According to HSE06, a substitutional Te impurity at the Sb site (TeSb) (site 3 of 3) in Ga3PSb2 (Pmm2) (1 out of 8) (remark: doubtful) has a substitution energy of 0.4 eV. According to r²SCAN, a substitutional Ga impurity at the Si site (GaSi) (8-fold site) in Pd6BaSi4 (P-6m2) (1 out of 12) has a substitution energy of -0.2 eV. According to TM, a substitutional Ag impurity at the Cu site (AgCu) in CuY2Mg3 (R-3m) (1 out of 4) (remark: doubtful: it includes the strain energy of another functional's geometry) has a substitution energy of -0.5 eV. According to PET-OMat-S (machine-learned potential), In substituting for Pd in Co3Pt2Pd2Ni (P-4m2) (1 in 8) has a substitution energy of 0.0 eV. At the HSE06 level, a substitutional C impurity at the Ge site (CGe) (site 1 of 3) in ordered Ge0.75Si0.25 (Pmma) (1 out of 24) shows a substitution energy of 2.4 eV. At the GGA-PBEsol level, a substitutional As impurity at the Sb site (AsSb) in Ti2SbS (R3m) (1 out of 16) shows a substitution energy of -0.5 eV. At the GGA-PBEsol level, a substitutional Sc impurity at the Ca site (ScCa) (4-fold site) in PdCa4N2 (Cmcm) (1 out of 16) shows a substitution energy of -0.7 eV. According to GGA-PBEsol, a substitutional Cl impurity at the Te site (ClTe) in SnCdCu2Se2Te2 (Fmm2) (1 out of 8) has a substitution energy of -0.5 eV. According to WC, a substitutional P impurity at the N site (PN) (next to 6 Sc) in AlSc6N7 (R-3) (1 out of 14) (remark: doubtful: it includes the strain energy of another functional's geometry) has a substitution energy of 3.8 eV. At the PET-MAD-S 1.6 (machine-learned potential) level, a substitutional Ge impurity at the Ir site (GeIr) in A15 IrNb3 (1 out of 8) shows a substitution energy of 0.5 eV. At the mBEEF level, Bi substituting for Mg (site 1 of 2) in Mg3Pb5S8 (Amm2) (1 in 6) (remark: doubtful: it includes the strain energy of another functional's geometry) shows a substitution energy of 3.4 eV. According to r²SCAN, Co substituting for Pd (next to 4 Mo and 8 Pd) in MgMoPd6 (P4/mmm) (1 in 24) has a substitution energy of 0.7 eV. According to rVV10, a substitutional Hf impurity at the Sn site (HfSn) in SnZrS2Se2 (P-3m1) (1 out of 4) has a substitution energy of -3.1 eV. According to r2SCAN+rVV10, a substitutional Cu impurity at the Nb site (CuNb) in InNb3 (Pm-3n) (1 out of 24) has a substitution energy of 0.4 eV. According to optB88-vdW, a substitutional P impurity at the O site (PO) in WRb3O3F3 (R3) (1 out of 9) (remark: doubtful: it includes the strain energy of another functional's geometry) has a substitution energy of 6.0 eV. At the r2SCAN+rVV10 level, a substitutional O impurity at the N site (ON) (next to 4 In) in AlGaIn4N6 (R3) (1 out of 12) shows a substitution energy of -2.1 eV. According to WC, a substitutional Hf impurity at the La site (HfLa) in AlRu2LaO6 (Pmn21) (1 out of 4) (remark: doubtful: it includes the strain energy of another functional's geometry) has a substitution energy of -0.3 eV. According to r²SCAN, a substitutional Si impurity at the C site (SiC) (site 2 of 2) in Ti3Nb2HfC6 (C2/m) (1 out of 18) has a substitution energy of 3.4 eV. According to HSE06, a substitutional Ge impurity at the Al site (GeAl) in AlPt2TiSr (I-4m2) (1 out of 5) has a substitution energy of 0.4 eV. At the HSE06 level, a substitutional Au impurity at the Hf site (AuHf) (4-fold site) in Hf3Si2 (P4/mbm) (1 out of 24) shows a substitution energy of 1.0 eV. According to HSE06, a substitutional La impurity at the Sr site (LaSr) in AgPdSrSi2 (I-4m2) (1 out of 5) has a substitution energy of -1.3 eV. At the r²SCAN level, a substitutional Si impurity at the Sn site (SiSn) in SnZnSb2 (I-42d) (1 out of 8) shows a substitution energy of 0.5 eV. At the optB88-vdW level, a substitutional Si impurity at the Al site (SiAl) in AlGaNiRu (Pmmm) (1 out of 8) (remark: doubtful: it includes the strain energy of another functional's geometry) shows a substitution energy of 1.0 eV. According to r2SCAN+SOC, a substitutional In impurity at the vanadium site (In_V) in B2 RuV (1 out of 16) (remark: doubtful: it includes the strain energy of another functional's geometry) has a substitution energy of 0.2 eV. At the HSE06 level, a substitutional Au impurity at the Mg site (AuMg) (site 4 of 5) in ordered Mg3In0.75Ga0.25 (P4/mmm) (1 out of 48) shows a substitution energy of -0.7 eV. At the TM level, a substitutional Sn impurity at the Y site (SnY) in YB6 (Pm-3m) (1 out of 8) (remark: doubtful: it includes the strain energy of another functional's geometry) shows a substitution energy of 4.4 eV. At the GGA-PBEsol level, Nb substituting for Ag in chalcopyrite AgGaS2 (I-42d) (1 in 8) shows a substitution energy of 1.7 eV. According to r2SCAN+SOC, a substitutional Cd impurity at the Zn site (CdZn) (6-fold site) in Zn2Sc (P63/mmc) (1 out of 24) (remark: doubtful: it includes the strain energy of another functional's geometry) has a substitution energy of 0.4 eV. According to PET-OMat-S (machine-learned potential), a substitutional Al impurity at the Fe site (AlFe) in FePdCl4 (I-4) (1 out of 4) has a substitution energy of -2.5 eV. At the GGA-PBEsol level, a substitutional S impurity at the P site (SP) in Pd2SrBaP2 (P-3m1) (1 out of 8) shows a substitution energy of -1.0 eV. According to r2SCAN+rVV10, a substitutional Co atom (Co_V) in bcc V (1 out of 32) has a substitution energy of -0.6 eV. According to vdW-DF-cx, a substitutional Hf impurity at the Ta site (HfTa) in CrB-type TaB (1 out of 14) (remark: doubtful: it includes the strain energy of another functional's geometry) has a substitution energy of 0.0 eV.